Computed values

Compound, Symmetry, Case, Functional, Remark, Result
molybdenum disilicide (MoSi2), I4/mmm, "free-standing (110) nanofilm (thickness 0.23 nm), 1 monolayer", RPBE on rescaled r2SCAN geometries, not checked against measurements, excess energy over the bulk crystal (0 K) 1.559 eV/atom; excess energy per nominal surface area (0 K) 2.08 J/m²
RhAl, Pm-3m, "free-standing 0.96 nm diameter [111] nanowire, 28 atoms per repeat, as Al14Rh14", DFT (r2SCAN), not checked against measurements, excess energy over the bulk crystal (0 K) 0.825 eV/atom; excess energy per nominal surface area (0 K) 2.39 J/m²
NbSi2, P6222, "free-standing 0.65 nm diameter [0001] nanowire, 15 atoms per repeat, as Nb5Si10", PBEsol on rescaled r2SCAN geometries, not checked against measurements; partly reconstructed from the ideal cut, excess energy over the bulk crystal (0 K) 1.219 eV/atom; excess energy per nominal surface area (0 K) 2.19 J/m²
nickel monosilicide (NiSi), Pnma, "free-standing (010) nanofilm (thickness 0.17 nm), 1 monolayer", PBEsol on rescaled r2SCAN geometries, "not checked against measurements; as cut, the layer is separate chains rather than a bonded sheet; partly reconstructed from the ideal cut", excess energy over the bulk crystal (0 K) 2.020 eV/atom; excess energy per nominal surface area (0 K) 2.28 J/m²
copper (Cu), Fm-3m, "free-standing (100) nanofilm (thickness 2.32 nm), 13-atomic-layer-thick film", RPBE on rescaled r2SCAN geometries, not checked against measurements, excess energy over the bulk crystal (0 K) 0.079 eV/atom; excess energy per nominal surface area (0 K) 1.22 J/m²
Al, Fm-3m, "free-standing 2.35 nm diameter [100] nanowire, 109 atoms per repeat", PBEsol on rescaled r2SCAN geometries, not checked against measurements, excess energy over the bulk crystal (0 K) 0.204 eV/atom; excess energy per nominal surface area (0 K) 1.19 J/m²
TiSi2, Fddd, "free-standing 0.75 nm diameter [100] nanowire, with a the shortest axis and c the longest, 15 atoms per repeat, as Ti5Si10", PBEsol on rescaled r2SCAN geometries, not checked against measurements; partly reconstructed from the ideal cut, excess energy over the bulk crystal (0 K) 0.935 eV/atom; excess energy per nominal surface area (0 K) 2.02 J/m²
PtAl, P2_13, "free-standing wire, 0.95 nm across and running along [100],, Al12Pt12 per period, 24 atoms in total", RPBE on rescaled r2SCAN geometries, not checked against measurements, excess energy over the bulk crystal (0 K) 0.602 eV/atom; excess energy per nominal surface area (0 K) 1.54 J/m²
gold (Au), Fm-3m, "free-standing (110) nanofilm (thickness 1.17 nm), 8-atomic-layer-thick film", DFT (r2SCAN), not checked against measurements, excess energy over the bulk crystal (0 K) 0.203 eV/atom; excess energy per nominal surface area (0 K) 1.08 J/m²
scandium trialuminide (Al3Sc), Pm-3m, "free-standing (100) nanofilm (thickness 3.06 nm), 15-atomic-layer slab with two Al-terminated surfaces", PBEsol on rescaled r2SCAN geometries, not checked against measurements, "excess energy over the bulk crystal (0 K, surplus atoms referred to Al metal) 0.091 eV/atom; excess energy per nominal surface area (0 K, surplus atoms referred to Al metal) 1.32 J/m²"
molybdenum (Mo), Im-3m, "free-standing wire, 0.94 nm across and running along [111],, 12 atoms per period", DFT (r2SCAN), "not checked against measurements; magnetic here, unlike the bulk, perhaps spuriously", excess energy over the bulk crystal (0 K) 1.371 eV/atom; excess energy per nominal surface area (0 K) 3.28 J/m²
cobalt aluminide (CoAl), Pm-3m, "free-standing (110) nanofilm (thickness 2.99 nm), 15-atomic-layer-thick film", r2SCAN on rescaled PBEsol geometries, not checked against measurements, excess energy over the bulk crystal (0 K) 0.114 eV/atom; excess energy per nominal surface area (0 K) 2.43 J/m²
rhodium silicide (RhSi), P2_13, "free-standing wire, 1.15 nm across and running along [100],, Rh19Si19 per period, 38 atoms in total", RPBE on rescaled r2SCAN geometries, not checked against measurements, excess energy over the bulk crystal (0 K) 0.408 eV/atom; excess energy per nominal surface area (0 K) 1.43 J/m²
Ru, P63/mmc, "free-standing 1.21 nm diameter [2-1-10] nanowire, 23 atoms per repeat", PBEsol on rescaled r2SCAN geometries, not checked against measurements, excess energy over the bulk crystal (0 K) 0.960 eV/atom; excess energy per nominal surface area (0 K) 3.48 J/m²
Ag, Fm-3m, "free-standing 2.37 nm thick (111) film, 10 atomic layers", DFT (r2SCAN), not checked against measurements, excess energy over the bulk crystal (0 K) 0.082 eV/atom; excess energy per nominal surface area (0 K) 0.90 J/m²
iridium (Ir), Fm-3m, "free-standing wire, 0.97 nm across and running along [110],, 14 atoms per period", PBEsol on rescaled r2SCAN geometries, not checked against measurements, excess energy over the bulk crystal (0 K) 1.182 eV/atom; excess energy per nominal surface area (0 K) 3.23 J/m²